HfSiC2 (P3m1), (11-20) surface, 6.7 Å film | DFT-r2SCAN | IP 3.83 eV
1T-SnSe2 (P-3m1), sheet, 2 layers | PBEsol+D3 | IP 5.91 eV